Simulation summary

[PBEsol+D3(BJ)] SrBeAsH in P3m1, no. 156: orientationally averaged effective hole mass (harmonic average) = 1.644 m0
[r²SCAN] Pb3SSe2 in C2/c, no. 15 (remark: doubtful): orientationally averaged effective hole mass (harmonic average) = 0.141 m0
[TASK] Al4Ga2AsP5 in P1: orientationally averaged effective hole mass (harmonic average) = 0.432 m0, optical transition energy (median) = 5.923 eV
[r²SCAN+D3(BJ)-ATM] Sn2WMo2S10 in Cm, no. 8: orientationally averaged effective hole mass (harmonic average) = 0.372 m0
[r²SCAN] Ba2TlPCl2 in P-6m2, no. 187 (remark: doubtful): orientationally averaged effective hole mass (harmonic average) = 4.430 m0
[r²SCAN] Tl2PtCl4Br2 in I4/mmm: orientationally averaged effective hole mass (harmonic average) = 1.141 m0
[LDA+SOC] YSiTe3 in P-31m: orientationally averaged effective hole mass (harmonic average) = 0.294 m0
[r²SCAN] Mg4Zn3CdS8 in P1: orientationally averaged effective hole mass (harmonic average) = 0.590 m0, ΔH_mix relative to MgCdS2 (Cm) and MgZnS2 (Cm) = 3.024 meV/atom
[LDA] ordered Sn0.8Ge0.2S0.8Se1.2 in Cm, no. 8, freestanding sheet, 2 layers: orientationally averaged effective hole mass (harmonic average) = 0.341 m0
[PBEsol] Pb2CdSe2Te in P-3m1: orientationally averaged effective hole mass (harmonic average) = 0.585 m0, G_VRH = 21.90 GPa, E_VRH = 58.10 GPa, elastic stiffness constant C11 = 81.12 GPa, elastic stiffness constant C12 = 42.61 GPa
[rVV10] Co4Se4Br3Cl in P1 (remark: doubtful: it relaxed to a cell whose proportions differ from the given one's by over 8%): orientationally averaged effective hole mass (harmonic average) = 1.690 m0, G_VRH = 19.76 GPa, E_VRH = 50.69 GPa, ω_max(Γ) of the simulation cell = 280.7 cm^-1, ΔH_mix relative to CoSeBr (C2/m) and CoSeCl (C2/m) = 1.988 meV/atom, ν (Hill average) = 0.283
[LDA] MgPbS2 in R-3m, no. 166: orientationally averaged effective hole mass (harmonic average) = 0.302 m0
[PBEsol+D3] B6Sb in R-3m, no. 166: orientationally averaged effective hole mass (harmonic average) = 0.522 m0
[r²SCAN] Sc2Te3 in P21/m, no. 11: orientationally averaged effective hole mass (harmonic average) = 0.244 m0
[r²SCAN] Cs3K3Te2SSe3 in R3, no. 146: orientationally averaged effective hole mass (harmonic average) = 2.567 m0, G_VRH = 6.65 GPa, E_VRH = 17.20 GPa, ΔH_mix relative to CsKTeSe (P3m1) and CsKSSe (P3m1) = 5.955 meV/atom, ν (Hill average) = 0.293, polycrystalline longitudinal elastic wave velocity v_l = 2.599 km s⁻¹
[PBEsol] ordered Sr1.5Ca0.5GeS4 in C2, no. 5: orientationally averaged effective hole mass (harmonic average) = 0.851 m0, ΔH_mix relative to Ca2GeS4 (Fddd) and Sr2GeS4 (Fddd) = 2.263 meV/atom
[PBEsol] ordered MgGeP0.5Sb0.5As in C2, no. 5: orientationally averaged effective hole mass (harmonic average) = 0.142 m0, G_VRH = 23.31 GPa, E_VRH = 61.33 GPa, ω_max(Γ) of the simulation cell = 355.5 cm^-1, ΔH_mix relative to Mg2Ge2PAs3 (C2) and Mg2Ge2PSb3 (C2) = 4.742 meV/atom, ν (Hill average) = 0.316
[PBEsol] SrMg2F6 in P-31m (remark: doubtful): orientationally averaged effective hole mass (harmonic average) = 5.602 m0
[r²SCAN+D3(BJ)] RhBr3 in C2/m, no. 12: orientationally averaged effective hole mass (harmonic average) = 1.684 m0
[LDA] ordered BiSbSTe1.5Se0.5 in Cm, no. 8: orientationally averaged effective hole mass (harmonic average) = 0.329 m0
[vdW-DF] LuScV2O8 in I-4, no. 82 (remark: doubtful): orientationally averaged effective hole mass (harmonic average) = 2.010 m0
[r²SCAN] Lu4SO7 in Cm, no. 8 (remark: doubtful): orientationally averaged effective hole mass (harmonic average) = 2.540 m0
[optPBE-vdW] Sr2HfS4 in Pbam, no. 55: orientationally averaged effective hole mass (harmonic average) = 0.637 m0
[GLLB-SC] ordered Mg0.5Cd0.5Te0.25S0.75 in Cm, no. 8 (remark: doubtful): orientationally averaged effective hole mass (harmonic average) = 0.523 m0
[LDA] Sr3Ta2O8 in R-3m, no. 166 (remark: doubtful): orientationally averaged effective hole mass (harmonic average) = 2.128 m0
[PBEsol+D3(BJ)] Mg2Al2Se3Te2 in P-3m1, no. 164, freestanding sheet, 1 layer: orientationally averaged effective hole mass (harmonic average) = 0.466 m0
[r²SCAN] Ti3FeRu5Si3 in Imm2, no. 44 (remark: doubtful: the gap is so narrow that the bands may be inverted): orientationally averaged effective hole mass (harmonic average) = 0.240 m0
[optB88-vdW] La2TaNbO8 in C2 (remark: doubtful): orientationally averaged effective hole mass (harmonic average) = 1.971 m0
[PBEsol] BaGa2O4 in Fd-3m, no. 227: orientationally averaged effective hole mass (harmonic average) = 1.837 m0, G_VRH = 19.62 GPa, E_VRH = 56.14 GPa, elastic stiffness constant C11 = 141.5 GPa, elastic stiffness constant C12 = 131.8 GPa, elastic stiffness constant C44 = 44.68 GPa
[r²SCAN] Sn2SeSO10 in C2, no. 5 (remark: doubtful): orientationally averaged effective hole mass (harmonic average) = 3.105 m0
[r²SCAN+D3(BJ)] BiSb3SeTe5 in Cm, no. 8: orientationally averaged effective hole mass (harmonic average) = 0.109 m0
[PBEsol+D3] Sb4SiSe2S6 in R3m, no. 160: orientationally averaged effective hole mass (harmonic average) = 0.612 m0, ΔH_mix relative to Sb4SiSe8 (F-43m) and Sb4SiS8 (F-43m) = 2.939 meV/atom